Calculated properties

crystal & case & functional & remark & BE(Ir 4f7/2) relative to the Fermi edge with single-line experimental calibration [eV] & Ir 4f7/2 relative binding energy (substrate line set to zero) [eV] \\
\hline
Ir(111) surface with a 1/4 ML (2×2) oxygen overlayer in fcc hollow sites & surface Ir atom (bonded to 9 Ir, and to O of the adsorbate; 1.2 Å below the adsorbate-free surface's top heavy atom) beside intact adsorbed acetylacetone (enol), adsorbed at a surface density of 0.98 × 10¹⁴ per cm² & RPBE ΔSCF on r²SCAN+rVV10 geometries & its lab check passed, but had no case like this; a bond of the surface opens & 60.81 & 0.00 \\